First-principles data

Compound, System, Theory, Remark, "O 1s BE (vs. E_vac of the adsorbate-free surface, one-point calibration to experiment) [eV]", O 1s binding energy shift relative to the substrate peak [eV]
α-cristobalite SiO2(101) with 4.9 single silanols per nm², "O atom (in Cl3HOTa; bonded to H and Ta; accepting an H bond from O) of the adsorbed product of the step O-TaCl4* + H2O → O-TaCl3(OH)* + HCl (earlier: TaCl5 binds at O-H and loses Cl as HCl), coverage 0.61 per nm²", PBEsol ΔSCF on r2SCAN+rVV10 geometries, "its lab check passed, but had no case like this; the product may have lower forms", 538.24, 0.30